cleavage of the Hf–O bond by H3PO4 in water for the Hf(OH)3-OHf(OH)3 cluster model of HfO2, without additional explicit water molecules, etchant 1 mol L⁻¹, route in which the metal binds the incoming group first / LC-ωPBE-D3(BJ)/SMD//B3LYP-D4 (remark: this method missed its lab check; the metal has fewer neighbors than in many solids, so may react far more easily than its film; the metal may hold too few waters; ωB97M-V's barriers on metals are below measured ones; forms with a further bridge, which can be much lower, were left out) / ΔG‡ at 25 °C (maximum rise in G from the reactants or any prior on- or off-path minimum): 63.4 kJ mol⁻¹ / log10 of the pseudo-first-order Eyring rate constant per bond in s⁻¹ at 25 °C and 1 mol/L etchant: 1.7
the aqueous cleavage of the Hf-N bond of HfF3-NH2 (a cluster model of the oxidised surface of a nitride of Hf) by HCl, 3 further explicit waters, etchant at 1 mol/L, its parts already together, a path on which the metal first binds the new group / ωB97M-V/C-PCM//B3LYP-D4 (remark: this method missed its lab check; the metal has fewer neighbors than in many solids, so may react far more easily than its film; the metal may hold too few waters; ωB97M-V's barriers on metals are below measured ones) / overall free-energy barrier ΔG‡ (25 °C, largest climb from the reactants or any earlier minimum): 39.1 kJ mol⁻¹ / log₁₀(k_TST/s⁻¹) per bond (25 °C, [preassociated etchant] = 1 M): 6.0
Si–N bond cleavage by HF together with H3O⁺ in the silicon nitride cluster model Si(NHSiH3)(OH)2-NHSiH3 in aqueous solution, 3 more waters included explicitly, 1 mol dm⁻³ etchant with its components already associated, proceeds associatively, not by the lowest path found / ωB97M-V/C-PCM//B3LYP-D4 (remark: this method missed its lab check; rough, as a constrained structure stands in for a saddle; ωB97M-V's Si-N barriers are far below those from measured etch rates) / overall free-energy barrier ΔG‡ (25 °C, largest climb from the reactants or any earlier minimum): 34.7 kJ mol⁻¹
OH⁻-mediated scission of the Si-O bond in Si(OH)3-OH, in water, associative path, 1 extra explicit water, 1 M etchant / ωB97M-V/C-PCM//B3LYP-D4 (remark: this method missed its lab check; with so few waters the barrier may be far off) / overall free-energy barrier ΔG‡ (25 °C, largest climb from the reactants or any earlier minimum): 42.4 kJ mol⁻¹ / log10 of the pseudo-first-order Eyring rate constant per bond in s⁻¹ at 25 °C and 1 mol/L etchant: 5.4
Ti–O bond cleavage in the titanium silicate cluster model Ti(OH)3–OSi(OH)3 by HF with H3O⁺ in aqueous solution, 1 M pre-complexed etchant, +3 explicit H2O, new metal-ligand bond forms first / ωB97M-V/C-PCM//B3LYP-D4 (remark: this method missed its lab check; the metal has fewer neighbors than in many solids, so may react far more easily than its film; the metal may hold too few waters; ωB97M-V's barriers on metals are below measured ones; forms with a further bridge, which can be much lower, were left out) / overall free-energy barrier ΔG‡ (25 °C, largest climb from the reactants or any earlier minimum): 48.3 kJ mol⁻¹ / log₁₀(k_TST/s⁻¹) per bond (25 °C, [preassociated etchant] = 1 M): 4.3
aqueous cleavage of the Zn-O bond of Zn(OH)(H2O)2-OIn(OH)2(H2O) (a cluster model of an oxide of In, Ga, Zn or Sn, such as IGZO or ITO) by H2O2 (keeping its O-O bond), microsolvated by 3 extra waters, 1 mol/L etchant, metal binds the entering ligand first / ωB97M-V/C-PCM//B3LYP-D4 (remark: this method missed its lab check; the metal has fewer neighbors than in many solids, so may react far more easily than its film; the metal may hold too few waters; ωB97M-V's barriers on metals are below measured ones; forms with a further bridge, which can be much lower, were left out) / overall free-energy barrier ΔG‡ (25 °C, largest climb from the reactants or any earlier minimum): 32.5 kJ mol⁻¹ / log10 of the pseudo-first-order Eyring rate constant per bond in s⁻¹ at 25 °C and 1 mol/L etchant: 7.1
OH⁻-induced splitting of TaO(OH)2-OTaO(OH)2 (Ta2O5 model cluster) at its Ta–O bond under aqueous conditions, microsolvated by 6 additional H2O, c(etchant) = 1 mol/L, bond hydrolysis / PBE0-D3(BJ)/SMD//B3LYP-D4 (remark: this method missed its lab check; the metal has fewer neighbors than in many solids, so may react far more easily than its film; the metal may hold too few waters; ωB97M-V's barriers on metals are below measured ones; forms with a further bridge, which can be much lower, were left out) / overall free-energy barrier ΔG‡ (25 °C, largest climb from the reactants or any earlier minimum): 55.0 kJ mol⁻¹ / log10 of the pseudo-first-order Eyring rate constant per bond in s⁻¹ at 25 °C and 1 mol/L etchant: 3.2
wet-etch cleavage of the Si-C bond of SiF3-CH2NH2 by HF in water (cluster stand-in for an as-deposited or plasma-exposed low-k film), 3 additional explicit water molecules, 1 M etchant, associative mechanism / PBE0-D3(BJ)/SMD//B3LYP-D4 (remark: this method missed its lab check) / ΔG‡ at 25 °C (maximum rise in G from the reactants or any prior on- or off-path minimum): 116.1 kJ mol⁻¹ / log10 of the pseudo-first-order Eyring rate constant per bond in s⁻¹ at 25 °C and 1 mol/L etchant: -7.5
HF2⁻-induced splitting of SiH2(GeH3)-GeH3 (SiGe model cluster) at its Si–Ge bond under aqueous conditions, no additional explicit waters, 1 M etchant, associative pathway / LC-ωPBE-D3(BJ)/SMD//B3LYP-D4 (remark: this method missed its lab check; with so few waters the barrier may be far off; ωB97M-V's barriers for Ge and SiGe are far above those from measured etch rates) / overall free-energy barrier ΔG‡ (25 °C, largest climb from the reactants or any earlier minimum): 86.7 kJ mol⁻¹ / log10 of the pseudo-first-order Eyring rate constant per bond in s⁻¹ at 25 °C and 1 mol/L etchant: -2.4
Si–O bond cleavage in Si(OSiH3)(OH)2-OH (a cluster model of SiO2) by aqueous F⁻ in the presence of NH4⁺, explicit solvation by 3 extra waters, 1 molar etchant in preassociated form, associative channel / r2SCAN-D4/SMD//B3LYP-D4 (remark: this method missed its lab check) / overall free-energy barrier ΔG‡ (25 °C, largest climb from the reactants or any earlier minimum): 49.6 kJ mol⁻¹ / log₁₀(k_TST/s⁻¹) per bond (25 °C, [preassociated etchant] = 1 M): 4.1
the aqueous cleavage of the Si-N bond of Si(OH)3-NHSi(OH)3 (a cluster model of silicon nitride) by H2PO4⁻, 3 further explicit waters, etchant at 1 mol/L, associative path / PBE0-D3(BJ)/SMD//B3LYP-D4 (remark: this method missed its lab check; ωB97M-V's Si-N barriers are far below those from measured etch rates) / overall free-energy barrier ΔG‡ (25 °C, largest climb from the reactants or any earlier minimum): 60.9 kJ mol⁻¹ / log10 of the pseudo-first-order Eyring rate constant per bond in s⁻¹ at 25 °C and 1 mol/L etchant: 2.1
Si–Ge oxidation by HO2⁻(aq) in SiGe modeled as the SiH2(GeH3)-GeH3 cluster, extra explicit H2O: 2, etchant: 1 mol/L, path: alternative to lowest found, mechanism: multistep oxidation / PBE0-D3(BJ)/SMD//B3LYP-D4 (remark: this method missed its lab check; rough, as a constrained structure stands in for a saddle; ωB97M-V's barriers for Ge and SiGe are far above those from measured etch rates) / overall free-energy barrier ΔG‡ (25 °C, largest climb from the reactants or any earlier minimum): 64.9 kJ mol⁻¹
aqueous cleavage of the Ge-O bond of GeH2(GeH3)-OH (a cluster model of germanium) by OH⁻, 3 additional explicit water molecules, 1 M etchant, associative mechanism / LC-ωPBE-D3(BJ)/SMD//B3LYP-D4 (remark: this method missed its lab check) / overall free-energy barrier ΔG‡ (25 °C, largest climb from the reactants or any earlier minimum): 45.2 kJ mol⁻¹ / log10 of the pseudo-first-order Eyring rate constant per bond in s⁻¹ at 25 °C and 1 mol/L etchant: 4.9
aqueous cleavage of the Al-O bond of [Al(OH)3-OSi(OH)3]⁻ (a cluster model of a silicate of Al) by water, hydrolyzed in pure water, 3 more waters included explicitly / ωB97M-V/SMD//B3LYP-D4 (remark: this method missed its lab check; the metal has fewer neighbors than in many solids, so may react far more easily than its film; the metal may hold too few waters; ωB97M-V's barriers on metals are below measured ones; forms with a further bridge, which can be much lower, were left out) / overall free-energy barrier ΔG‡ (25 °C, largest climb from the reactants or any earlier minimum): 55.2 kJ mol⁻¹ / lg(k/s⁻¹) per bond from Eyring theory in pure H2O at 25 °C: 3.1
Si-C bond oxidation of Si(OH)2F-CH2SiH3 (cluster model for SiC or SiCO) by aqueous peroxyacetic acid, extra explicit H2O: 3, etchant: 1 mol/L, path: alternative to lowest found, mechanism: multistep oxidation / ωB97M-V/SMD//B3LYP-D4 (remark: this method missed its lab check; probably too high, as this functional overestimates saddles with a long O-O bond) / overall free-energy barrier ΔG‡ (25 °C, largest climb from the reactants or any earlier minimum): 155.7 kJ mol⁻¹
the aqueous cleavage of the Hf-O bond of Hf(OH)3-OTi(OH)3 (a cluster model of doped or mixed HfO2) by F⁻, 3 further explicit waters, etchant at 1 mol/L, an alternative to the lowest path found, a path on which the metal first binds the new group / ωB97M-V/C-PCM//B3LYP-D4 (remark: this method missed its lab check; the metal has fewer neighbors than in many solids, so may react far more easily than its film; the metal may hold too few waters; ωB97M-V's barriers on metals are below measured ones; forms with a further bridge, which can be much lower, were left out) / overall free-energy barrier ΔG‡ (25 °C, largest climb from the reactants or any earlier minimum): 74.1 kJ mol⁻¹
Si nitride Si-N bond cleavage by H2PO4⁻ (Si(NH2)F2-N(SiH3)2 cluster, aqueous phase), 3 additional explicit water molecules, 1 M etchant, associative mechanism / PBE0-D3(BJ)/SMD//B3LYP-D4 (remark: this method missed its lab check; rough, as its top isn't a saddle; ωB97M-V's Si-N barriers are far below those from measured etch rates) / overall free-energy barrier ΔG‡ (25 °C, largest climb from the reactants or any earlier minimum): 30.1 kJ mol⁻¹ / log10 of the pseudo-first-order Eyring rate constant per bond in s⁻¹ at 25 °C and 1 mol/L etchant: 7.5
the aqueous cleavage of the Ge-Si bond of GeH3-SiH3 (a cluster model of SiGe) by HF with H3O⁺, 3 further explicit waters, etchant at 1 mol/L, its parts already together, direct path with no adduct / LC-ωPBE-D3(BJ)/SMD//B3LYP-D4 (remark: this method missed its lab check; ωB97M-V's barriers for Ge and SiGe are far above those from measured etch rates) / overall free-energy barrier ΔG‡ (25 °C, largest climb from the reactants or any earlier minimum): 199.2 kJ mol⁻¹ / log₁₀(k_TST/s⁻¹) per bond (25 °C, [preassociated etchant] = 1 M): -22.1
the aqueous cleavage of the Si-O bond of Si(OH)3-OH by water (helped by H2SO4), 3 further explicit waters, etchant at 1 mol/L, its parts already together, associative path / ωB97M-V/SMD//B3LYP-D4 (remark: this method missed its lab check) / overall free-energy barrier ΔG‡ (25 °C, largest climb from the reactants or any earlier minimum): 60.5 kJ mol⁻¹ / log₁₀(k_TST/s⁻¹) per bond (25 °C, [preassociated etchant] = 1 M): 2.2
silicon oxidation by aqueous H2SO5 in the cluster approximation (Si-Si bond of SiH(SiH3)(OH)-SiH3), 3 more explicit waters, c(etchant) = 1 mol/L, etchant preassembled, oxidation in multiple steps / PBE0-D3(BJ)/SMD//B3LYP-D4 (remark: this method missed its lab check) / overall free-energy barrier ΔG‡ (25 °C, largest climb from the reactants or any earlier minimum): 77.8 kJ mol⁻¹ / log₁₀(k_TST/s⁻¹) per bond (25 °C, [preassociated etchant] = 1 M): -0.8
the aqueous cleavage of the Mo-O bond of MoO2(OH)-OMoO2OH (a cluster model of MoO3) by H3PO4, no further explicit waters, etchant at 1 mol/L, a path on which the metal first binds the new group / PBE0-D3(BJ)/SMD//B3LYP-D4 (remark: this method missed its lab check; the metal has fewer neighbors than in many solids, so may react far more easily than its film; the metal may hold too few waters; ωB97M-V's barriers on metals are below measured ones; forms with a further bridge, which can be much lower, were left out) / overall free-energy barrier ΔG‡ (25 °C, largest climb from the reactants or any earlier minimum): 33.2 kJ mol⁻¹ / log10 of the pseudo-first-order Eyring rate constant per bond in s⁻¹ at 25 °C and 1 mol/L etchant: 7.0
Si-H bond scission in Si(SiH3)F2-H by HF plus H3O⁺ in aqueous solution (model of silicon), explicit solvation by 3 extra waters, 1 molar etchant in preassociated form, associative channel / ωB97M-V/SMD//B3LYP-D4 (remark: this method missed its lab check) / overall free-energy barrier ΔG‡ (25 °C, largest climb from the reactants or any earlier minimum): 66.7 kJ mol⁻¹ / log₁₀(k_TST/s⁻¹) per bond (25 °C, [preassociated etchant] = 1 M): 1.1
the aqueous cleavage of the Si-C bond of Si(OH)2F-CH2SiH3 (a cluster model of SiC or SiCO) by two HF, 3 further explicit waters, etchant at 1 mol/L, its parts already together, an alternative to the lowest path found, associative path / LC-ωPBE-D3(BJ)/SMD//B3LYP-D4 (remark: this method missed its lab check) / overall free-energy barrier ΔG‡ (25 °C, largest climb from the reactants or any earlier minimum): 156.2 kJ mol⁻¹
oxidation by aqueous H2O2 of the Si–H bond in SiGe modeled as a Si(GeH3)2(SiH3)–H cluster, alternative to the lowest reaction path found, via single-step oxidation, 3 extra explicit waters, c(etchant) = 1 mol/L / LC-ωPBE-D3(BJ)/SMD//B3LYP-D4 (remark: this method missed its lab check) / overall free-energy barrier ΔG‡ (25 °C, largest climb from the reactants or any earlier minimum): 167.9 kJ mol⁻¹
the aqueous oxidation of the Si-H bond of Si(OH)3-H by H2O2 with F⁻, 3 further explicit waters, etchant at 1 mol/L, its parts already together, multistep oxidation / r2SCAN-D4/SMD//B3LYP-D4 (remark: this method missed its lab check) / overall free-energy barrier ΔG‡ (25 °C, largest climb from the reactants or any earlier minimum): 68.1 kJ mol⁻¹ / log₁₀(k_TST/s⁻¹) per bond (25 °C, [preassociated etchant] = 1 M): 0.9
aqueous-phase Si–Cl cleavage through HF attack on a Si(SiH3)3–Cl cluster representing silicon after halogen etching, 3 additional explicit water molecules, 1 M etchant, associative mechanism / r2SCAN-D4/SMD//B3LYP-D4 (remark: this method missed its lab check; a lower path may exist) / overall free-energy barrier ΔG‡ (25 °C, largest climb from the reactants or any earlier minimum): 28.6 kJ mol⁻¹ / log10 of the pseudo-first-order Eyring rate constant per bond in s⁻¹ at 25 °C and 1 mol/L etchant: 7.8
Si–F bond-breaking reaction of Si(OH)3-F with water in the aqueous phase, associative reaction in pure water with 4 more waters included explicitly / ωB97M-V/C-PCM//B3LYP-D4 (remark: this method missed its lab check) / overall free-energy barrier ΔG‡ (25 °C, largest climb from the reactants or any earlier minimum): 83.9 kJ mol⁻¹ / lg(k/s⁻¹) per bond from Eyring theory in pure H2O at 25 °C: -1.9
Ge-H bond cleavage in Ge(SiH3)3-H, a SiGe cluster model, by aqueous acid hydrolysis with H3O⁺, with 3 extra water molecules treated explicitly, 1 mol L⁻¹ etchant, direct pathway involving no adduct / PBE0-D3(BJ)/SMD//B3LYP-D4 (remark: this method missed its lab check; ωB97M-V's barriers for Ge and SiGe are far above those from measured etch rates) / overall free-energy barrier ΔG‡ (25 °C, largest climb from the reactants or any earlier minimum): 149.3 kJ mol⁻¹ / log10 of the pseudo-first-order Eyring rate constant per bond in s⁻¹ at 25 °C and 1 mol/L etchant: -13.4
Si–Ge bond cleavage in Si(GeH3)2(OH)-GeH3 (a cluster model of SiGe) by aqueous F⁻ in the presence of NH4⁺, explicit solvation by 3 extra waters, 1 molar etchant in preassociated form, associative channel / ωB97M-V/SMD//B3LYP-D4 (remark: this method missed its lab check; ωB97M-V's barriers for Ge and SiGe are far above those from measured etch rates) / overall free-energy barrier ΔG‡ (25 °C, largest climb from the reactants or any earlier minimum): 45.1 kJ mol⁻¹ / log₁₀(k_TST/s⁻¹) per bond (25 °C, [preassociated etchant] = 1 M): 4.9
aqueous oxidation of the Si-P bond of Si(OH)3-PH2 (a cluster model of phosphorus-doped silicon) by peracetic acid, 1 M etchant, +3 explicit H2O, multi-step oxidation / PBE0-D3(BJ)/SMD//B3LYP-D4 (remark: this method missed its lab check; B3LYP-D4 and ωB97M-V disagree, so the saddle may be misplaced) / overall free-energy barrier ΔG‡ (25 °C, largest climb from the reactants or any earlier minimum): 67.9 kJ mol⁻¹ / log10 of the pseudo-first-order Eyring rate constant per bond in s⁻¹ at 25 °C and 1 mol/L etchant: 0.9
water-induced Si–Ge bond scission in aqueous Si(OH)3-Ge(SiH3)3 (a molecular model of SiGe), associative reaction in pure water with 3 more waters included explicitly / ωB97M-V/SMD//B3LYP-D4 (remark: this method missed its lab check; ωB97M-V's barriers for Ge and SiGe are far above those from measured etch rates) / overall free-energy barrier ΔG‡ (25 °C, largest climb from the reactants or any earlier minimum): 64.6 kJ mol⁻¹ / lg(k/s⁻¹) per bond from Eyring theory in pure H2O at 25 °C: 1.5
the aqueous cleavage of the Si-O bond of Si(CH3)2(OH)-OSiH3 (a cluster model of a low-k organosilicate) by OH⁻ with N(CH3)4⁺, 3 further explicit waters, etchant at 1 mol/L, its parts already together, associative path / PBE0-D3(BJ)/SMD//B3LYP-D4 (remark: this method missed its lab check) / overall free-energy barrier ΔG‡ (25 °C, largest climb from the reactants or any earlier minimum): 69.7 kJ mol⁻¹ / log₁₀(k_TST/s⁻¹) per bond (25 °C, [preassociated etchant] = 1 M): 0.6